{"compound": "hexagonal ScWC2", "space_group": "P6_3/mmc", "system": "(10-14) surface plane", "method": "r2SCAN meta-GGA", "surface formation energy [J/m²]": 2.26}
{"compound": "orthorhombic LiGa6Si", "space_group": "Imma", "system": "(010) surface plane", "method": "r²SCAN+rVV10", "surface formation energy [J/m²]": 0.79}
{"compound": "monoclinic K2GdScS4", "space_group": "P2/m", "method": "r2SCAN meta-GGA", "remark": "the magnetic order is undecided", "site magnetic moment (max.) [μ_B]": 6.96, "magnetisation μ0M [T]": 0.41, "ferromagnetic stabilization energy relative to the lowest competing magnetic order [meV per magnetic atom]": -1}
{"compound": "hexagonal WMoSe2S2", "space_group": "P-6m2", "system": "(11-28) surface plane", "method": "r²SCAN+rVV10", "surface formation energy [J/m²]": 1.48}
{"compound": "cubic MgZr3CN3", "space_group": "Pm-3m", "method": "r2SCAN meta-GGA", "bulk elastic modulus [GPa]": 235}
{"compound": "orthorhombic InAl2BiSb2", "space_group": "Imm2", "method": "r²SCAN+rVV10", "remark": "with a line 88% as strong at 302 cm⁻¹", "wavenumber of the most intense infrared absorption band [cm^-1]": 293}
{"compound": "orthorhombic LaAcO2Te", "space_group": "Cmcm", "method": "DD-r²SCANH with spin-orbit coupling", "calculated band gap Eg [eV]": 3.21}
{"compound": "Sr4TiTa3O12", "space_group": "P4/mmm", "method": "r2SCAN meta-GGA", "electron mean free path–resistivity product λρ_0 [10⁻¹⁶ Ω m²]": 17.9, "ρ0λ along the optimal transport axis [10⁻¹⁶ Ω m²]": 16.6, "resistivity–mean free path product along the least favorable axis [10⁻¹⁶ Ω m²]": 21.2, "charge-current spin polarization Pj (majority spin positive) [%]": 0.00}
{"compound": "orthorhombic NaFePtO4", "space_group": "Pmc2_1", "system": "temperature: 300, mass of: Pt, mass: 55.9", "method": "Boltzmann equation in r²SCAN+U, with Pt's mass set to 55.9", "mean phonon Γ/ω at 300 K (r2SCAN+U BTE, atomic mass of one species altered) [%]": 1.30, "coherence fraction κC/κL at 300 K (r2SCAN+U, BTE, one element's mass changed) [%]": 5.03, "four-phonon scattering fraction for heat-carrying phonons at 300 K (BTE, r2SCAN+U, one element's mass changed) [%]": 8.3, "mean free path Λ50 at which the normalised cumulative κ_lat reaches 0.5 (r²SCAN+U BTE, one element's mass modified, T = 300 K) [nm]": 30.3}
{"compound": "griceite (lithium fluoride)", "expt.": "formation enthalpy -144.7 kcal/mol (298 K)", "method": "r2SCAN meta-GGA", "formation enthalpy [eV atom⁻¹]": -3.17}
{"compound": "triclinic Mg2Ti8N11", "space_group": "P-1", "method": "r2SCAN meta-GGA", "calculated density [g/cm³]": 4.72, "E_hull (compound itself excluded from the hull) [meV per atom]": 19, "cohesive energy Ec [eV atom⁻¹]": 6.17, "D(EF) [per eV per atom]": 0.25}
{"compound": "tetragonal La2SnTe", "space_group": "P4/mmm", "system": "(110) surface plane", "method": "r2SCAN meta-GGA", "electron work function [eV]": 3.48}
{"compound": "tetragonal Bi2OSe2", "space_group": "P4/nmm", "method": "r²SCAN+rVV10", "formation enthalpy [eV atom⁻¹]": -0.74}
{"compound": "orthorhombic Mn3Be2Ge3", "space_group": "Cmcm", "method": "r2SCAN meta-GGA", "calculated density [g/cm³]": 6.18, "cohesive energy Ec [eV atom⁻¹]": 3.52, "D(EF) [per eV per atom]": 0.37}
{"compound": "cubic ErCoSb", "space_group": "F-43m", "method": "DFT (PBEsol)", "remark": "4f moments left out", "total magnetic moment per atom [μB/atom]": 0.23}
{"compound": "tetragonal Hf3Ge2", "space_group": "P4/mbm", "method": "r2SCAN meta-GGA", "cell volume per atom [Å³/atom]": 18.8}
{"compound": "triclinic CuAl2Si2As5", "space_group": "P1", "method": "r2SCAN meta-GGA", "total magnetic moment per atom [μB/atom]": 0.00}
{"compound": "monoclinic Al3BS6", "space_group": "P2_1/c", "method": "time-dependent r²SCAN", "main EELS peak energy (TDDFT) [eV]": 18.8}
{"compound": "α-AlF3", "space_group": "R-3c", "system": "temperature: 300", "expt.": "AlF3 (phase not stated): thermal conductivity 0.31 W/(m K) (cross-plane, 0.194-0.544 um film on sapphire)", "method": "Boltzmann equation in PET-MAD, on a structure that the potential relaxed and DFT didn't", "coherence fraction κC/κL at 300 K (MLIP, BTE) [%]": 2.87, "τ_4ph⁻¹/τ_tot⁻¹ for heat-carrying phonons at T = 300 K (machine-learned potential, Boltzmann equation) [%]": 6.7, "MFP below which phonons contribute 50% of κ_lat at 300 K (ML potential, BTE) [nm]": 12.2, "lattice thermal conductivity along the a axis at 300 K from the Boltzmann transport equation with a machine learning interatomic potential [W/mK]": 17.34, "phononic thermal conductivity κph parallel to the crystallographic b axis at 300 K from the BTE with a machine learning potential (MLP) [W/mK]": 17.34, "c-axis phonon thermal conductivity κph at T = 300 K (Boltzmann transport equation, MLFF) [W/mK]": 24.75}
{"compound": "tetragonal NbMo3N", "space_group": "P4/nmm", "method": "r2SCAN meta-GGA", "total magnetic moment per atom [μB/atom]": 0.00}
{"compound": "monoclinic Cs8Cd9Te15", "space_group": "Cm", "system": "gap: HSE06, wavelength: 589, thickness: 500", "method": "an independent-particle absorption spectrum with spin-orbit coupling (r²SCAN, with HSE06's shift)", "calculated absorption onset relative to the band gap with spin–orbit coupling [eV]": 0.24, "index of refraction at λ = 589 nm with spin–orbit interaction": 2.66, "birefringence at 589 nm with SOC": 0.133}
{"compound": "cubic tellurium", "space_group": "Pm-3m", "expt.": "Te (amorphous): formation enthalpy 2.7 kcal/mol (298 K, amorphous precipitate)", "method": "r²SCAN+rVV10", "formation enthalpy [eV atom⁻¹]": 0.06}
{"compound": "orthorhombic Ba6Sr4Mg2Ga2OsTa2W3O30", "space_group": "Immm", "method": "r²SCAN+U", "formation enthalpy [eV atom⁻¹]": -2.91}
{"compound": "CoPt2", "space_group": "Cmcm", "method": "r2SCAN meta-GGA", "site magnetic moment (max.) [μ_B]": 2.27, "magnetisation μ0M [T]": 0.80, "absolute value of the spin polarization at EF [%]": 52, "ferromagnetic stabilization energy relative to the lowest competing magnetic order [meV per magnetic atom]": 25}